Within r²SCAN, UFe4P12 (space group Im-3, cubic) is found to have a density ρ of 5.95 g cm⁻³, an energy relative to the most stable decomposition products of -38 meV per atom and a cohesive energy of 4.36 eV/atom.
Within PBE, TiSnSb (space group Fddd, orthorhombic) is found to have a density ρ of 7.22 g cm⁻³, an energy relative to the most stable decomposition products of -7 meV per atom, a cohesive energy of 4.05 eV/atom and a density of states at the Fermi energy of 0.58 per eV per atom.
CuMnF4 (space group Pc, monoclinic) was studied in r2SCAN+U, where its density ρ equals 4.42 g cm⁻³ and its energy relative to the most stable decomposition products equals 13 meV per atom.
BaSbBr (space group Pnma, orthorhombic) was studied in r2SCAN+rVV10, where its density ρ equals 5.55 g cm⁻³, its energy relative to the most stable decomposition products equals -33 meV per atom, its cohesive energy equals 3.93 eV/atom and its density of states at the Fermi energy equals 0.01 per eV per atom.
Within PBEsol, LuAuAl (space group P-62m, hexagonal) is found to have a density ρ of 11.35 g cm⁻³ and a density of states at the Fermi energy of 0.53 per eV per atom.
Cs2TiVF6 (space group P-3m1, trigonal) was studied in r2SCAN+U, where its density ρ equals 4.18 g cm⁻³ and its energy relative to the most stable decomposition products equals 137 meV per atom.
lithium metathioborate (space group I-42d, tetragonal) was studied in r2SCAN+rVV10, where its density ρ equals 2.33 g cm⁻³ and its cohesive energy equals 4.45 eV/atom.
Within r2SCAN+U, Ba2FeReO6 (space group I4/mmm) is found to have a density ρ of 7.59 g cm⁻³, an energy relative to the most stable decomposition products of -32 meV per atom and a density of states at the Fermi energy of 0.28 per eV per atom.